First-principles data

Crystal & System & Method & Remark & Al 2p3/2 core-level shift with respect to the substrate line [eV] & Initial-state Al 2p3/2 chemical shift referenced to the substrate signal [eV] & Relaxation contribution to the Al 2p3/2 chemical shift with respect to the substrate peak [eV] \\
\hline
bare α-Al2O3(0001) & surface Al atom (bonded to 3 O, and to F of the adsorbate; 0.2 Å above the adsorbate-free surface's top heavy atom) beside intact adsorbed hexafluorobutadiene, coverage 0.73 per nm² & r2SCAN ΔSCF on r2SCAN+rVV10 geometries & its lab check passed, but had no case like this & 0.32 & -0.12 & 0.44 \\